Calculated properties

We ran rev-vdW-DF2 on Cr(C5H5)(CO)3H (solid) (molecular solid, P21/c, 4 f.u. per primitive cell) and found that its average Cr–C bond length is 2.057 Å, its nearest H–H distance between neighbouring molecules is 1.64 Å, its min. intermol. O-H dist. is 2.37 Å, its min. intermol. O-C dist. is 3.18 Å and its min. intermol. Cr-C dist. is 4.29 Å.